Computed values

| Compound | Space group | experiment | Theory | Remark | Formation enthalpy [eV per atom] |
|---|---|---|---|---|---|
| NbMoRuC | P-6m2 | - | PBEsol | - | -0.20 |
| ScTiNbAu | P4mm | - | HSE06 | - | -0.22 |
| VIrCo | P6_3/mmc | - | MACE-MPA-0 (machine-learned potential) | - | -0.36 |
| ordered Mo0.25W0.75N2 | P-6m2 | - | r²SCAN | - | -0.37 |
| MgAu2SnTe4 | I-4 | - | LDA | - | -0.08 |
| ordered Nb0.5Ta0.5Al5 | P312 | - | revTPSS | - | -0.19 |
| SrSc2O4 (strontium scandate) | Pnma | - | MACE-MPA-0 (machine-learned potential) | - | -3.49 |
| AgCuTlInS4 | I-4 | - | SCAN | doubtful: it includes the strain energy of another functional's geometry | -0.41 |
| CdMgAsO4F | C2/c | - | PBEsol+D3 | doubtful: it includes the strain energy of another functional's geometry | -2.03 |
| Al4N3P | P-43m | - | AM05 | - | -0.96 |
| MoAg | Amm2 | - | PET-OMat-S (machine-learned potential) | - | 0.47 |
| AlNbO4 | P2/c | - | PBEsol | - | -2.88 |
| HfTi2Au2NiAl3 | Amm2 | - | PBEsol | - | -0.56 |
| Al7PSb6 | I-4m2 | - | PET-OMAD-S (machine-learned potential) | - | -0.15 |
| Hf2PdPt3 | P4mm | - | HSE06 | doubtful: it includes the strain energy of another functional's geometry | -1.17 |
| KLi2P | R-3m | - | PET-OMat-S (machine-learned potential) | - | -0.56 |
| Ag4Al | Immm | - | HSE06 | - | -0.03 |
| Sr2CuO4 | I4/mmm | - | LDA | - | -2.36 |
| Sr3Ti2SnO9 | P-3m1 | - | r2SCAN+D3(BJ)-ATM | - | -3.17 |
| LiHfIrSi | F-43m | - | PBEsol | - | -0.83 |
| Au2In | Fd-3m | - | r2SCAN+rVV10 | - | -0.04 |
| ordered Na0.5Li1.5BeTeS | Cm | - | r2SCAN+rVV10 | - | -1.05 |
| ordered Ca2MgSb1.5As0.5 | Cm | - | PBEsol | - | -0.94 |
| C40 vanadium disilicide | P6_222 | formation enthalpy = -125.52 kJ/mol (298 K) | optB88-vdW | - | -0.30 |